Within DFT-r2SCAN, manganese zirconium sulfide (Mn2ZrS4) (P4122) is found to have a bulk modulus B_0 of 70 GPa.
Cu6Zn3Al intermetallic (P21/m) was studied in DFT-r2SCAN, where its partial DOS of Cu 3d states at E_F per eV and Cu atom equals 0.078, its partial DOS of Zn 3d states at E_F per eV and Zn atom equals 0.007 and its partial DOS of Al 3p states at E_F per eV and Al atom equals 0.38.
Rb2B10O14(OH)4·H2O (P-1) was studied in DFT-r2SCAN, where its 2p orbital population per O atom (occupied states) equals 4.9 and its normalized first moment of the occupied O 2p projected density of states about the VBM equals -2.82 eV.
sodium strontium antimonide (NaSrSb) (P-62m) was studied in r2SCAN+rVV10, where its conduction-band effective mass parallel to the ab plane equals 0.84 mₑ and its electron effective mass along [001] equals 0.12 mₑ.